Computed values

formula, symmetry, system, theory, surface energy [J/m²]
In₂Ba₃O₄S₂, #139, "(101) facet, 12.7 Å thick film", r²SCAN+D3(BJ)-ATM, 0.9